{"formula": "As on the Si site at the (103)[010] symmetric tilt grain boundary in C11b WSi2", "case": "solute coverage of one atom per 1.00 nm²", "xc": "r²SCAN", "remark": "not checked against measurements", "E_seg,min (from a substitutional site in bulk WSi2, negative if bound) [eV]": -0.31}